First-principles data

Formula, Symmetry, Theory, Remark, Magnetization M [Bohr magnetons per atom]
DyAg2In, Fm-3m, GGA-PBEsol, 4f moments left out, 0.00
orthorhombic Zn4Y3Si4, Immm, r²SCAN, -, 0.00
monoclinic Pb2P3O10, Cm, r²SCAN, -, 0.00
tetragonal IrNb, P4/mmm, r²SCAN, -, 0.00
triclinic CaBi6O20P4, P-1, HSE, -, 0.00
orthorhombic AlMnHo, Imma, r²SCAN, 4f moments left out, 0.00
triclinic SnMn7Cu8O16, P-1, r2SCAN+U, the magnetic order is undecided, 0.16
rhombohedral Hf4ScN5, R-3m, GGA-PBEsol, -, 0.00
tetragonal NbTaN, P4/nmm, r²SCAN, -, 0.00
hexagonal BiPd2Te, P-6m2, r2SCAN+rVV10, -, 0.00
tetragonal Ga8Be15ZnCu8Te32, P-4, HSEsol, -, 0.00
Ni3Se8, R-3, GGA-PBEsol, -, 0.00
tetragonal InMgAgSe3, I-42d, r2SCAN+rVV10, -, 0.00
orthorhombic CoSc3C4, Immm, r²SCAN, the magnetic order is undecided, 0.00
orthorhombic MnTb2SbO7, Imma, r2SCAN+U, 4f moments left out; the magnetic order is undecided, 0.00
tetragonal TiLuGe, P4/nmm, r²SCAN, -, 0.17
rhombohedral MoLa3O6, R-3, r2SCAN+U, the magnetic order is undecided, 0.00
rhombohedral In5CaO8, R-3m, r²SCAN, -, 0.00
orthorhombic Al4NiBa, Pmma, r²SCAN, -, 0.00
orthorhombic GaNiY2Si5, Amm2, r²SCAN, -, 0.00
orthorhombic K5GeAs3, Pnma, r²SCAN, -, 0.00
rhombohedral Cu6Si, R-3m, r²SCAN, -, 0.00
orthorhombic InBiTe, Pnma, r²SCAN, -, 0.00
trigonal Ta32PbSr7O88, P312, r²SCAN, -, 0.00